{"compound": "MnZn2O3", "space_group": "Cm", "system": "on the lattice of CoZn2O3", "method": "DFT (PBEsol)", "remark": "doubtful", "max. atomic spin moment ms [Bohr magnetons]": 4.167}